DFT results

a 2-atom Ag cluster on graphene, lowest heaped or upright form by r2SCAN+rVV10 -> shortest Ag-Ag distance within the cluster 2.52 Å, shortest distance to a surface C atom 2.48 Å, net Bader charge on the cluster -0.02 e, net Hirshfeld spin moment on the cluster 0.0 μB, adhesion energy against the free cluster frozen in this shape (positive if bound) 0.55 eV
gas-phase dissociative ionization e⁻ + AlH3(NCMe) → AlH3⁺ + MeCN + 2 e⁻, NCMe: acetonitrile by ωB97M-V//ωB97X-D3(BJ) (remark: not checked against measurements) -> thermochemical threshold energy at 0 K 11.23 eV
glassy Hf₂Si₂O₅N₂, reaction Si-O + HF → Si-F + H-O of one molecule with one Si-O bond, at one 1.64 Å bond picked for a low transition state and for a low product, with the attacked Si bonded to 3 O and 1 N, and the leaving O to 1 Si and 2 Hf at angles of 90° and 138° to the bond by transition-state theory on r2SCAN+rVV10 (remark: not checked against measurements; a learned potential made the glass; other bonds change too; may be several orders of magnitude too high; the search is unsure in glasses with a metal; rough, as the saddle's unstable mode wasn't resolved; the attacked bond doesn't fully break; no tunnelling or back reaction) -> log10 of the rate constant in s⁻¹ (once the molecule is beside the bond, 25 °C) 11.3, log10 of the rate per bond in s⁻¹ (in equilibrium with the gas at 1 bar, 25 °C) 11.3
2H-MoSe₂ (P63/mmc) substitutionally doped with rhenium to 3.2×10²⁰ cm⁻³ (2% of the molybdenum sites), bulk layered material, ordered neutral dopants, lattice constants fixed at pristine r2SCAN+rVV10 values, SOC neglected by r2SCAN on r2SCAN+rVV10 geometries (remark: the same calculation in HSE06 missed its lab check; the sampled k-points may miss some valleys) -> optical effective mass (undoped host with as many electrons in jellium) 0.636 m_e, unscreened plasma energy (undoped host with as many electrons in jellium) 0.837 eV